Relaxed structures from a DFT study of Sc on Hf's site next to Y on Hf's site in HfO2 (P21/c)

They can include metastable forms and reference structures, such as a clean host or a free molecule. Learned potentials proposed many of the starting structures, and made any amorphous part.

A periodic cell (Hf46O96ScY), relaxed in HSE06:
144
Lattice="-4.2463 10.3485 -5.2284 4.2463 10.3485 5.2284 11.134 -5.1742 -5.2284" pbc="T T T"
Hf 7.716 7.618 -9.062
O 6.462 6.38 -7.989
O 6.796 9.133 -7.811
O 6.638 3.838 -7.746
O 8.528 1.701 -7.059
O 3.339 6.812 -7.113
Hf 5.087 2.781 -6.75
Hf -0.003 7.985 -6.76
Y 5.17 7.906 -6.734
Hf 7.332 0.209 -6.322
Sc 7.268 5.192 -6.314
Hf 2.205 5.385 -6.328
Hf 2.223 10.57 -6.308
Hf 7.337 10.565 -6.326
O 9.061 -0.854 -6.06
O 8.478 6.894 -6.137
O 3.921 4.28 -6.003
O 9.078 4.268 -5.991
O -1.206 9.47 -5.999
O 3.902 9.541 -5.991
O 9.101 9.527 -6.031
O 10.892 -3.831 -5.388
O 10.917 1.336 -5.355
O 5.769 11.712 -5.351
O 5.753 1.303 -5.347
O 0.647 6.504 -5.346
O 10.987 6.504 -5.33
O 0.626 11.685 -5.326
O 10.911 11.696 -5.332
O 5.886 6.407 -5.178
O 6.221 3.791 -5.103
O 1.115 9.023 -5.111
O 6.29 9.094 -5.066
O 8.407 6.422 -4.772
O 8.098 0.927 -4.454
O 8.103 11.271 -4.455
O 2.973 6.075 -4.444
O -2.184 11.242 -4.378
O 2.942 11.268 -4.416
Hf 9.898 4.916 -4.173
Hf 4.647 10.153 -4.161
Hf 9.778 -0.205 -4.149
Hf 4.681 4.971 -4.132
Hf -0.46 10.147 -4.131
Hf 9.783 10.155 -4.133
Hf 9.824 15.295 -4.129
Hf 12.043 2.347 -3.693
Hf 6.89 2.372 -3.698
Hf 12.049 7.533 -3.693
Hf 1.779 7.555 -3.711
Hf 6.848 7.615 -3.693
Hf 1.761 12.732 -3.69
Hf 6.89 12.726 -3.714
Hf 12.024 12.721 -3.692
O 8.602 -1.684 -3.494
O 3.467 3.48 -3.378
O 8.56 3.601 -3.393
O -1.645 8.649 -3.402
O 3.49 8.647 -3.395
O 8.584 8.708 -3.376
O 8.582 13.841 -3.4
O 3.459 13.852 -3.388
O -1.67 13.692 -3.281
O 5.324 1.265 -2.733
O 10.432 1.276 -2.735
O 0.213 6.436 -2.742
O 10.476 6.41 -2.747
O 5.309 6.452 -2.671
O 0.177 11.618 -2.695
O 5.321 11.607 -2.732
O 10.455 11.58 -2.722
O 5.27 16.787 -2.747
O 5.802 -1.251 -2.505
O 0.684 3.927 -2.516
O 5.787 3.929 -2.488
O 10.948 3.904 -2.512
O 0.682 9.099 -2.499
O 5.809 9.07 -2.49
O 10.932 9.066 -2.5
O 0.672 14.276 -2.473
O 5.798 14.264 -2.508
O 7.732 6.733 -2.001
O 2.52 1.692 -1.814
O 7.647 1.729 -1.834
O 12.772 1.713 -1.823
O 2.52 6.872 -1.809
O 12.781 6.878 -1.827
O 7.645 12.019 -1.843
O 2.517 12.067 -1.813
O 2.523 17.231 -1.825
Hf -0.903 2.813 -1.566
Hf 9.366 7.964 -1.55
Hf 4.225 2.795 -1.522
Hf 9.352 2.824 -1.531
Hf -0.901 7.974 -1.537
Hf 4.229 7.959 -1.509
Hf 4.238 13.153 -1.528
Hf -0.814 13.186 -1.424
Hf 1.337 0.206 -1.081
Hf 1.333 5.393 -1.103
Hf 6.451 5.388 -1.087
Hf 11.601 5.385 -1.081
Hf 1.371 10.559 -1.096
Hf 6.458 10.554 -1.087
Hf 1.353 15.763 -1.075
O 8.14 4.266 -0.759
O 13.312 4.286 -0.79
O 8.13 9.388 -0.769
O 3.063 9.469 -0.795
O 3.05 14.648 -0.795
O 3.004 4.236 -0.729
O 4.859 6.475 -0.082
O 10.033 6.502 -0.128
O 4.893 11.664 -0.123
O 0.215 3.847 0.049
O 5.347 3.85 0.134
O 10.487 3.865 0.104
O 0.275 9.014 0.125
O 5.365 8.998 0.119
O 10.48 9.021 0.098
O 0.251 14.196 0.13
O 5.358 14.174 0.111
O 0.246 19.378 0.12
O 7.232 6.123 0.734
O 2.061 5.997 0.823
O 12.373 6.065 0.777
O 2.108 11.213 0.809
O 7.219 11.239 0.774
O 2.092 16.407 0.796
Hf 3.767 4.923 1.125
Hf 8.912 4.969 1.084
Hf 3.806 10.128 1.093
Hf 8.921 10.119 1.084
Hf 3.807 15.314 1.077
Hf 6.013 7.545 1.534
Hf 11.162 7.542 1.519
Hf 6.028 12.716 1.523
O 2.624 8.616 1.808
O 2.616 13.813 1.797
O 7.704 8.673 1.851
O 4.446 6.42 2.509
O 4.46 11.605 2.487
O 4.923 9.093 2.741
Hf 3.354 7.972 3.704

A periodic cell (Hf46O96ScY, charge -2), relaxed in HSE06:
144
Lattice="-4.2463 10.3485 -5.2284 4.2463 10.3485 5.2284 11.134 -5.1742 -5.2284" pbc="T T T"
Hf 7.776 7.532 -8.914
O 6.162 6.499 -8.004
O 6.585 3.989 -7.716
O 6.68 9.112 -7.729
O 8.518 6.897 -7.059
O 3.386 6.889 -7.039
O 8.563 1.679 -6.947
Hf 5.127 2.82 -6.755
Hf 5.135 7.947 -6.757
Hf -0.02 7.977 -6.752
Hf 7.335 0.228 -6.312
Hf 2.211 5.39 -6.309
Sc 7.349 5.383 -6.3
Hf 2.223 10.56 -6.312
Hf 7.338 10.563 -6.314
O 9.048 -0.9 -6.012
O 3.909 4.3 -6.024
O 9.076 4.292 -6.009
O -1.203 9.468 -6.025
O 3.935 9.47 -6.03
O 9.041 9.465 -6.022
O 10.894 -3.823 -5.353
O 10.844 11.64 -5.405
O 5.761 1.324 -5.318
O 10.91 1.326 -5.325
O 0.638 6.507 -5.343
O 5.737 6.516 -5.321
O 10.904 6.499 -5.342
O 0.658 11.694 -5.345
O 5.762 11.677 -5.346
O 6.212 3.813 -5.091
O 1.123 9.017 -5.117
O 6.253 9.018 -5.118
O 8.063 0.852 -4.394
O 2.948 6.045 -4.425
O 8.092 6.063 -4.4
O -2.166 11.224 -4.441
O 2.954 11.209 -4.421
O 8.075 11.223 -4.427
Hf 4.69 4.967 -4.16
Hf 9.771 4.958 -4.163
Hf 9.793 -0.221 -4.135
Hf -0.437 10.14 -4.134
Hf 4.677 10.122 -4.148
Hf 9.809 10.145 -4.135
Hf 9.789 15.325 -4.128
Hf 6.887 2.371 -3.703
Hf 12.021 2.372 -3.701
Hf 1.768 7.544 -3.69
Hf 6.906 7.531 -3.719
Hf 12.025 7.54 -3.701
Hf 1.773 12.721 -3.699
Hf 6.901 12.72 -3.701
Y 12.017 12.766 -3.704
O 8.6 -1.705 -3.406
O 3.493 3.465 -3.412
O 8.607 3.453 -3.409
O 3.503 8.621 -3.42
O 8.618 8.647 -3.408
O -1.512 8.662 -3.373
O -1.638 13.824 -3.414
O 3.497 13.796 -3.433
O 8.586 13.817 -3.42
O 5.323 1.254 -2.721
O 10.442 1.263 -2.728
O 0.221 6.41 -2.724
O 5.335 6.427 -2.722
O 10.454 6.433 -2.729
O 0.205 11.603 -2.726
O 5.322 11.597 -2.737
O 10.374 11.552 -2.66
O 5.32 16.78 -2.729
O 5.799 -1.253 -2.496
O 0.686 3.903 -2.489
O 5.805 3.921 -2.49
O 10.919 3.917 -2.503
O 0.761 9.095 -2.481
O 5.808 9.097 -2.503
O 10.954 9.075 -2.499
O 0.678 14.255 -2.502
O 5.797 14.272 -2.505
O 2.525 1.714 -1.817
O 7.633 1.721 -1.796
O 12.759 1.709 -1.823
O 2.531 6.878 -1.812
O 7.638 6.898 -1.804
O 12.775 6.87 -1.818
O 2.525 12.051 -1.823
O 7.618 12.078 -1.806
O 2.512 17.235 -1.814
Hf -0.895 2.804 -1.522
Hf 4.234 2.808 -1.529
Hf 9.356 2.802 -1.53
Hf -0.897 7.991 -1.509
Hf 4.242 7.974 -1.534
Hf 9.362 7.98 -1.535
Hf -0.926 13.137 -1.528
Hf 4.244 13.139 -1.536
Hf 1.32 0.214 -1.089
Hf 1.33 5.387 -1.081
Hf 6.461 5.394 -1.089
Hf 11.574 5.388 -1.092
Hf 1.34 10.559 -1.083
Hf 6.466 10.566 -1.093
Hf 1.333 15.725 -1.078
O 3.053 4.299 -0.796
O 8.176 4.308 -0.806
O 13.245 4.275 -0.796
O 3.069 9.474 -0.799
O 8.178 9.477 -0.799
O 3.067 14.622 -0.833
O 4.893 6.508 -0.119
O 9.997 6.504 -0.116
O 4.893 11.674 -0.117
O 0.173 19.449 0.028
O 5.369 3.85 0.118
O 10.475 3.839 0.113
O 0.241 3.852 0.12
O 0.263 9.017 0.122
O 5.376 9.012 0.108
O 10.481 9.008 0.117
O 0.23 14.177 0.116
O 5.373 14.181 0.11
O 7.199 6.042 0.805
O 2.09 6.06 0.798
O 12.306 6.057 0.795
O 2.09 11.222 0.799
O 7.201 11.218 0.804
O 2.098 16.3 0.762
Hf 3.796 4.958 1.093
Hf 8.919 4.96 1.085
Hf 3.802 10.129 1.083
Hf 8.923 10.136 1.087
Hf 3.787 15.298 1.075
Hf 6.017 7.545 1.527
Hf 11.143 7.55 1.532
Hf 6.028 12.723 1.532
O 2.608 8.642 1.814
O 7.738 8.633 1.815
O 2.626 13.782 1.811
O 4.453 6.431 2.481
O 4.457 11.594 2.497
O 4.934 9.086 2.705
Hf 3.343 7.984 3.701

A periodic cell (Hf46O96ScY), relaxed in DD-r2SCAN (22% exact exchange):
144
Lattice="-4.2408 10.328 -5.2028 4.2408 10.328 5.2028 11.0645 -5.164 -5.2028" pbc="T T T"
Hf 7.652 7.606 -9.02
O 6.402 6.37 -7.947
O 6.748 9.12 -7.776
O 6.59 3.836 -7.716
O 3.278 6.831 -7.058
O 8.451 1.725 -7.007
Hf 5.046 2.777 -6.719
Y 5.125 7.892 -6.7
Hf -0.022 7.969 -6.728
Hf 7.277 0.21 -6.294
Sc 7.217 5.188 -6.289
Hf 2.172 5.374 -6.299
Hf 2.191 10.549 -6.28
Hf 7.282 10.545 -6.296
O 9.016 -0.825 -6.053
O 8.403 6.91 -6.087
O 3.899 4.297 -5.996
O 9.035 4.289 -5.987
O -1.203 9.475 -5.989
O 9.053 9.53 -6.022
O 3.883 9.552 -5.984
O 10.816 -3.82 -5.357
O 5.703 1.306 -5.317
O 10.841 1.339 -5.325
O 0.62 6.497 -5.316
O 10.911 6.497 -5.303
O 0.601 11.668 -5.298
O 5.719 11.695 -5.32
O 10.836 11.678 -5.303
O 5.837 6.398 -5.152
O 6.182 3.786 -5.084
O 1.102 9.006 -5.094
O 6.251 9.079 -5.044
O 8.342 6.396 -4.734
O 8.033 0.91 -4.416
O 2.929 6.043 -4.404
O 2.898 11.224 -4.374
O 8.039 11.233 -4.418
O -2.197 11.206 -4.343
Hf 9.843 4.913 -4.156
Hf 9.722 -0.198 -4.131
Hf 4.646 4.966 -4.113
Hf -0.468 10.133 -4.113
Hf 4.615 10.139 -4.139
Hf 9.727 10.142 -4.115
Hf 9.766 15.272 -4.11
Hf 11.973 2.349 -3.677
Hf 6.842 2.374 -3.682
Hf 1.758 7.546 -3.695
Hf 11.979 7.525 -3.677
Hf 6.806 7.604 -3.679
Hf 1.74 12.713 -3.674
Hf 6.845 12.707 -3.698
Hf 11.953 12.703 -3.676
O 8.568 -1.701 -3.503
O 3.454 3.455 -3.382
O 8.517 3.586 -3.394
O -1.63 8.612 -3.409
O 3.478 8.611 -3.401
O 8.546 8.677 -3.378
O 3.445 13.808 -3.389
O 8.545 13.797 -3.404
O -1.663 13.656 -3.278
O 5.283 1.264 -2.716
O 10.366 1.276 -2.719
O 0.197 6.424 -2.725
O 5.27 6.439 -2.657
O 10.411 6.398 -2.731
O 0.162 11.596 -2.679
O 5.279 11.586 -2.715
O 10.389 11.559 -2.705
O 5.228 16.753 -2.731
O 5.773 -1.243 -2.501
O 0.68 3.925 -2.51
O 5.757 3.926 -2.481
O 10.893 3.901 -2.507
O 0.679 9.086 -2.495
O 5.778 9.058 -2.481
O 10.879 9.054 -2.495
O 5.769 14.241 -2.502
O 0.666 14.252 -2.466
O 7.679 6.736 -1.978
O 2.486 1.713 -1.789
O 7.589 1.75 -1.809
O 12.69 1.734 -1.798
O 2.487 6.884 -1.783
O 12.697 6.892 -1.799
O 7.589 12.018 -1.818
O 2.483 12.069 -1.784
O 2.489 17.222 -1.796
Hf -0.902 2.807 -1.558
Hf 4.201 2.789 -1.515
Hf 9.303 2.819 -1.524
Hf 4.205 7.945 -1.503
Hf 9.319 7.949 -1.544
Hf -0.898 7.958 -1.533
Hf 4.214 13.127 -1.52
Hf -0.814 13.159 -1.42
Hf 1.325 0.206 -1.079
Hf 1.321 5.383 -1.1
Hf 6.413 5.377 -1.082
Hf 11.54 5.374 -1.078
Hf 1.359 10.538 -1.094
Hf 6.42 10.534 -1.083
Hf 1.341 15.731 -1.07
O 8.11 4.277 -0.771
O 13.26 4.303 -0.808
O 8.099 9.388 -0.782
O 3.062 9.478 -0.814
O 3.047 14.644 -0.811
O 3 4.251 -0.743
O 4.827 6.468 -0.078
O 9.977 6.494 -0.125
O 4.861 11.646 -0.118
O 0.22 3.84 0.043
O 5.327 3.843 0.129
O 10.443 3.859 0.097
O 0.282 8.997 0.116
O 5.345 8.981 0.113
O 10.436 9.006 0.091
O 5.338 14.147 0.104
O 0.256 14.169 0.123
O 0.252 19.341 0.113
O 7.184 6.095 0.748
O 2.037 5.968 0.836
O 12.299 6.034 0.792
O 2.081 11.169 0.824
O 7.171 11.201 0.787
O 2.066 16.353 0.812
Hf 3.752 4.921 1.119
Hf 8.873 4.964 1.078
Hf 3.792 10.114 1.087
Hf 8.881 10.105 1.078
Hf 3.793 15.29 1.072
Hf 5.985 7.537 1.526
Hf 11.109 7.534 1.509
Hf 5.999 12.697 1.514
O 2.633 8.579 1.777
O 7.684 8.64 1.825
O 2.626 13.764 1.767
O 4.425 6.408 2.501
O 4.438 11.583 2.479
O 4.912 9.08 2.721
Hf 3.35 7.956 3.685

A periodic cell (Hf46O96ScY, charge -2), relaxed in DD-r2SCAN (22% exact exchange):
144
Lattice="-4.2408 10.328 -5.2028 4.2408 10.328 5.2028 11.0645 -5.164 -5.2028" pbc="T T T"
Hf 7.71 7.521 -8.869
O 6.103 6.484 -7.957
O 6.534 3.985 -7.681
O 6.63 9.097 -7.697
O 3.333 6.899 -6.985
O 8.44 6.908 -7.004
O 8.483 1.703 -6.889
Hf 5.083 2.813 -6.721
Hf 5.09 7.931 -6.722
Hf -0.038 7.96 -6.717
Hf 7.278 0.225 -6.28
Hf 2.179 5.378 -6.278
Sc 7.289 5.371 -6.269
Hf 2.191 10.539 -6.281
Hf 7.282 10.54 -6.283
O 9.001 -0.874 -6.001
O 3.885 4.313 -6.012
O 9.031 4.31 -6
O -1.198 9.475 -6.014
O 3.912 9.475 -6.019
O 8.993 9.469 -6.012
O 10.768 11.62 -5.373
O 10.819 -3.813 -5.321
O 5.71 1.326 -5.287
O 10.834 1.326 -5.293
O 0.612 6.499 -5.31
O 5.686 6.508 -5.29
O 10.829 6.49 -5.309
O 0.632 11.675 -5.313
O 5.711 11.658 -5.314
O 6.173 3.807 -5.071
O 1.11 8.999 -5.097
O 6.212 9 -5.097
O 7.994 0.829 -4.352
O 2.905 6.015 -4.384
O 8.021 6.029 -4.355
O -2.184 11.181 -4.398
O 2.911 11.168 -4.38
O 8.007 11.181 -4.387
Hf 9.734 -0.215 -4.115
Hf 4.656 4.962 -4.138
Hf 9.712 4.953 -4.142
Hf -0.444 10.125 -4.113
Hf 4.642 10.108 -4.127
Hf 9.75 10.129 -4.115
Hf 9.73 15.3 -4.107
Hf 6.842 2.372 -3.686
Hf 11.95 2.372 -3.682
Hf 1.746 7.535 -3.672
Hf 6.859 7.522 -3.699
Hf 11.954 7.53 -3.683
Hf 1.752 12.701 -3.68
Hf 6.854 12.7 -3.683
Y 11.947 12.745 -3.687
O 8.561 -1.72 -3.407
O 3.48 3.439 -3.413
O 8.571 3.424 -3.412
O -1.49 8.616 -3.38
O 3.49 8.586 -3.421
O 8.579 8.611 -3.409
O 3.486 13.749 -3.435
O -1.625 13.776 -3.417
O 8.549 13.77 -3.422
O 5.282 1.251 -2.701
O 10.377 1.259 -2.708
O 0.205 6.397 -2.703
O 5.294 6.414 -2.703
O 10.387 6.42 -2.71
O 0.189 11.581 -2.706
O 5.282 11.573 -2.717
O 5.279 16.747 -2.709
O 10.308 11.527 -2.642
O 5.769 -1.246 -2.489
O 0.681 3.9 -2.482
O 5.776 3.917 -2.483
O 10.864 3.913 -2.495
O 0.757 9.084 -2.473
O 5.778 9.082 -2.495
O 10.898 9.061 -2.492
O 0.674 14.232 -2.495
O 5.768 14.247 -2.497
O 2.492 1.735 -1.788
O 7.575 1.742 -1.768
O 12.676 1.729 -1.795
O 2.498 6.887 -1.783
O 7.578 6.909 -1.774
O 12.692 6.88 -1.789
O 2.493 12.051 -1.793
O 7.561 12.076 -1.778
O 2.478 17.226 -1.782
Hf -0.894 2.797 -1.514
Hf 4.211 2.801 -1.52
Hf 9.306 2.795 -1.522
Hf -0.895 7.974 -1.501
Hf 4.218 7.957 -1.525
Hf 9.313 7.963 -1.526
Hf -0.924 13.109 -1.519
Hf 4.22 13.112 -1.527
Hf 1.31 0.212 -1.084
Hf 1.319 5.375 -1.076
Hf 6.424 5.382 -1.084
Hf 11.511 5.376 -1.087
Hf 1.329 10.537 -1.076
Hf 6.43 10.543 -1.087
Hf 1.321 15.692 -1.073
O 3.05 4.314 -0.81
O 8.149 4.323 -0.821
O 13.192 4.29 -0.812
O 3.067 9.478 -0.813
O 8.15 9.481 -0.812
O 3.067 14.621 -0.85
O 4.862 6.499 -0.112
O 9.94 6.496 -0.109
O 4.862 11.655 -0.11
O 0.177 19.411 0.023
O 0.246 3.843 0.115
O 5.349 3.842 0.113
O 10.43 3.832 0.108
O 0.269 8.998 0.117
O 5.357 8.994 0.103
O 10.436 8.991 0.112
O 0.235 14.147 0.11
O 5.353 14.152 0.105
O 2.066 6.029 0.813
O 7.151 6.01 0.822
O 12.232 6.025 0.811
O 2.067 11.18 0.815
O 7.153 11.176 0.82
O 2.07 16.24 0.782
Hf 3.782 4.953 1.088
Hf 8.88 4.955 1.082
Hf 3.789 10.114 1.079
Hf 8.883 10.121 1.084
Hf 3.774 15.272 1.073
Hf 5.991 7.535 1.52
Hf 11.09 7.54 1.525
Hf 6 12.703 1.525
O 2.615 8.605 1.787
O 7.72 8.596 1.789
O 2.635 13.732 1.782
O 4.432 6.419 2.475
O 4.436 11.571 2.491
O 4.924 9.073 2.687
Hf 3.339 7.967 3.683

A periodic cell (Hf46O96ScY), relaxed in r2SCAN:
144
Lattice="-4.2421 10.3633 -5.2226 4.2421 10.3633 5.2226 11.0983 -5.1817 -5.2226" pbc="T T T"
Hf 7.683 7.628 -9.056
O 6.428 6.391 -7.979
O 6.782 9.152 -7.804
O 6.621 3.849 -7.743
O 3.297 6.856 -7.081
O 8.484 1.731 -7.031
Hf -0.009 8.002 -6.752
Hf 5.07 2.793 -6.742
Y 5.152 7.923 -6.726
Hf 7.302 0.216 -6.32
Sc 7.243 5.21 -6.31
Hf 2.185 5.397 -6.324
Hf 2.205 10.59 -6.306
Hf 7.307 10.587 -6.322
O 9.044 -0.829 -6.079
O 8.42 6.946 -6.106
O 3.916 4.313 -6.021
O 9.067 4.305 -6.015
O -1.197 9.509 -6.016
O 3.901 9.586 -6.009
O 9.083 9.566 -6.048
O 10.846 -3.833 -5.381
O 5.721 1.312 -5.34
O 10.871 1.343 -5.348
O 0.626 6.52 -5.339
O 10.941 6.519 -5.325
O 0.608 11.709 -5.32
O 5.737 11.737 -5.342
O 10.866 11.72 -5.326
O 5.85 6.421 -5.172
O 6.208 3.799 -5.1
O 1.116 9.037 -5.112
O 6.277 9.112 -5.061
O 8.364 6.407 -4.732
O 8.06 0.912 -4.43
O 2.942 6.062 -4.417
O -2.193 11.244 -4.359
O 2.912 11.263 -4.388
O 8.066 11.272 -4.432
Hf 9.876 4.923 -4.17
Hf 4.632 10.169 -4.154
Hf 9.753 -0.204 -4.146
Hf 4.664 4.98 -4.126
Hf -0.461 10.164 -4.127
Hf 9.757 10.172 -4.13
Hf 9.797 15.319 -4.125
Hf 6.862 2.376 -3.697
Hf 12.005 2.351 -3.692
Hf 12.011 7.545 -3.692
Hf 1.766 7.567 -3.711
Hf 6.823 7.627 -3.694
Hf 6.864 12.746 -3.713
Hf 11.985 12.741 -3.692
Hf 1.747 12.752 -3.689
O 8.591 -1.706 -3.519
O 3.467 3.465 -3.398
O 8.543 3.595 -3.412
O -1.629 8.64 -3.426
O 3.49 8.639 -3.417
O 8.57 8.706 -3.395
O 8.569 13.844 -3.419
O 3.458 13.853 -3.406
O -1.663 13.702 -3.292
O 5.296 1.268 -2.729
O 10.391 1.278 -2.731
O 0.199 6.445 -2.738
O 10.436 6.418 -2.742
O 5.281 6.461 -2.668
O 0.163 11.635 -2.691
O 5.293 11.625 -2.728
O 10.414 11.597 -2.717
O 5.24 16.809 -2.743
O 5.794 -1.246 -2.508
O 0.69 3.939 -2.518
O 5.778 3.941 -2.488
O 10.928 3.914 -2.513
O 0.688 9.118 -2.502
O 5.798 9.09 -2.489
O 10.912 9.085 -2.502
O 0.675 14.301 -2.472
O 5.79 14.29 -2.51
O 7.699 6.764 -1.98
O 2.497 1.719 -1.793
O 12.723 1.741 -1.802
O 7.611 1.757 -1.813
O 2.497 6.908 -1.787
O 12.731 6.915 -1.803
O 2.494 12.11 -1.789
O 7.611 12.06 -1.822
O 2.499 17.282 -1.8
Hf -0.9 2.822 -1.564
Hf 4.215 2.804 -1.52
Hf 9.329 2.834 -1.528
Hf -0.895 7.99 -1.538
Hf 4.219 7.976 -1.506
Hf 9.345 7.982 -1.549
Hf 4.228 13.176 -1.525
Hf -0.813 13.208 -1.423
Hf 1.329 0.212 -1.085
Hf 1.324 5.406 -1.106
Hf 6.428 5.401 -1.087
Hf 11.566 5.398 -1.083
Hf 1.362 10.579 -1.101
Hf 6.435 10.575 -1.09
Hf 1.345 15.79 -1.076
O 8.13 4.295 -0.779
O 13.29 4.318 -0.813
O 8.118 9.423 -0.789
O 3.069 9.511 -0.82
O 3.055 14.695 -0.817
O 3.008 4.267 -0.749
O 4.834 6.491 -0.08
O 9.997 6.518 -0.127
O 4.869 11.686 -0.121
O 0.224 3.853 0.044
O 5.343 3.856 0.132
O 10.47 3.872 0.1
O 0.287 9.025 0.118
O 5.361 9.011 0.115
O 10.463 9.036 0.094
O 0.26 14.217 0.126
O 5.353 14.194 0.106
O 0.256 19.407 0.115
O 2.043 5.987 0.842
O 7.2 6.113 0.755
O 12.328 6.055 0.798
O 2.086 11.206 0.83
O 7.188 11.238 0.792
O 2.071 16.407 0.818
Hf 3.761 4.932 1.126
Hf 8.893 4.976 1.084
Hf 3.801 10.144 1.092
Hf 8.902 10.135 1.084
Hf 3.802 15.337 1.077
Hf 5.995 7.557 1.53
Hf 11.13 7.554 1.513
Hf 6.01 12.735 1.518
O 2.635 8.608 1.781
O 7.699 8.668 1.828
O 2.628 13.81 1.771
O 4.428 6.429 2.508
O 4.441 11.622 2.485
O 4.923 9.112 2.733
Hf 3.354 7.989 3.701

A periodic cell (Hf46O96ScY, charge -2), relaxed in r2SCAN:
144
Lattice="-4.2421 10.3633 -5.2226 4.2421 10.3633 5.2226 11.0983 -5.1817 -5.2226" pbc="T T T"
Hf 7.741 7.542 -8.905
O 6.127 6.504 -7.988
O 6.564 3.997 -7.708
O 6.661 9.128 -7.724
O 3.354 6.923 -7.01
O 8.473 6.932 -7.029
O 8.515 1.708 -6.913
Hf 5.106 2.827 -6.743
Hf -0.026 7.993 -6.741
Hf 5.114 7.963 -6.746
Hf 7.303 0.231 -6.305
Hf 2.193 5.402 -6.303
Sc 7.314 5.397 -6.296
Hf 2.205 10.579 -6.307
Hf 7.307 10.581 -6.309
O 9.029 -0.877 -6.026
O 3.902 4.329 -6.037
O 9.059 4.325 -6.025
O -1.193 9.507 -6.039
O 3.929 9.507 -6.044
O 9.021 9.501 -6.037
O 10.798 11.66 -5.396
O 10.848 -3.825 -5.342
O 5.728 1.331 -5.308
O 10.864 1.331 -5.316
O 0.618 6.522 -5.332
O 5.703 6.531 -5.311
O 10.859 6.513 -5.332
O 0.639 11.716 -5.336
O 5.729 11.699 -5.336
O 6.198 3.819 -5.088
O 1.124 9.03 -5.114
O 6.239 9.03 -5.115
O 8.021 0.832 -4.367
O 2.921 6.035 -4.399
O 8.049 6.051 -4.37
O -2.18 11.219 -4.412
O 2.927 11.206 -4.395
O 8.034 11.219 -4.402
Hf 4.675 4.974 -4.152
Hf 9.742 4.965 -4.156
Hf 9.764 -0.221 -4.128
Hf 4.661 10.137 -4.141
Hf -0.436 10.155 -4.127
Hf 9.781 10.158 -4.129
Hf 9.76 15.348 -4.122
Hf 6.861 2.375 -3.701
Hf 11.981 2.375 -3.699
Hf 6.878 7.543 -3.715
Hf 1.754 7.555 -3.688
Hf 11.986 7.551 -3.699
Hf 1.76 12.74 -3.696
Hf 6.874 12.738 -3.699
Y 11.977 12.784 -3.702
O 8.585 -1.727 -3.423
O 8.594 3.437 -3.428
O 3.492 3.451 -3.428
O -1.491 8.647 -3.393
O 3.501 8.615 -3.436
O 8.602 8.641 -3.424
O -1.624 13.823 -3.432
O 3.498 13.796 -3.45
O 8.573 13.816 -3.438
O 5.295 1.255 -2.714
O 10.401 1.263 -2.721
O 0.206 6.418 -2.716
O 5.307 6.436 -2.715
O 10.412 6.441 -2.723
O 0.191 11.62 -2.719
O 5.295 11.612 -2.73
O 10.331 11.565 -2.653
O 5.292 16.803 -2.721
O 5.79 -1.25 -2.496
O 0.69 3.913 -2.489
O 5.796 3.931 -2.49
O 10.896 3.928 -2.504
O 0.767 9.116 -2.481
O 5.799 9.114 -2.502
O 10.932 9.092 -2.499
O 0.684 14.281 -2.502
O 5.79 14.297 -2.505
O 2.503 1.741 -1.792
O 7.597 1.748 -1.773
O 12.709 1.735 -1.799
O 2.508 6.911 -1.788
O 7.601 6.932 -1.779
O 12.725 6.904 -1.794
O 2.504 12.093 -1.798
O 7.583 12.117 -1.783
O 2.489 17.285 -1.787
Hf -0.892 2.812 -1.518
Hf 4.224 2.816 -1.524
Hf 9.332 2.809 -1.526
Hf -0.893 8.007 -1.505
Hf 4.232 7.989 -1.529
Hf 9.338 7.995 -1.53
Hf -0.921 13.159 -1.524
Hf 4.235 13.161 -1.531
Hf 1.313 0.218 -1.089
Hf 1.322 5.398 -1.081
Hf 6.439 5.405 -1.089
Hf 11.537 5.399 -1.093
Hf 1.332 10.578 -1.083
Hf 6.444 10.584 -1.093
Hf 1.325 15.75 -1.079
O 3.074 14.67 -0.856
O 3.057 4.329 -0.815
O 8.167 4.338 -0.826
O 13.221 4.305 -0.817
O 3.073 9.511 -0.818
O 8.168 9.514 -0.817
O 4.87 6.522 -0.115
O 9.959 6.519 -0.111
O 4.87 11.695 -0.112
O 0.18 19.478 0.026
O 10.458 3.844 0.11
O 0.251 3.856 0.118
O 5.365 3.855 0.115
O 0.272 9.028 0.119
O 5.372 9.024 0.106
O 10.463 9.021 0.114
O 0.238 14.195 0.112
O 5.37 14.199 0.107
O 2.072 6.049 0.819
O 7.168 6.031 0.827
O 12.26 6.045 0.816
O 2.072 11.217 0.821
O 7.17 11.215 0.825
O 2.076 16.295 0.786
Hf 3.791 4.966 1.094
Hf 8.901 4.967 1.087
Hf 3.797 10.143 1.085
Hf 8.904 10.151 1.09
Hf 3.783 15.319 1.078
Hf 6 7.556 1.524
Hf 11.111 7.561 1.529
Hf 6.01 12.742 1.529
O 2.617 8.634 1.792
O 7.733 8.625 1.793
O 2.636 13.778 1.787
O 4.435 6.44 2.483
O 4.439 11.61 2.499
O 4.935 9.103 2.7
Hf 3.342 7.999 3.699
